DFT results

cubic BAs (F-43m, cubic), in biaxial tension in (111), equal strains in the plane, free along its normal by r²SCAN → εzz at εxx = εyy = 24% -3.6 %